Computed values

Calculations on an extra Bi atom in organosilicate glass (SiCOH) with CH2 as a quarter of its bridges (charge -1, mean over cells' lowest sites) with DFT-r2SCAN (remark: this method missed its lab check; the glass is a bond-switching model) yield a distance from Bi to its nearest neighbor of 1.80 angstrom.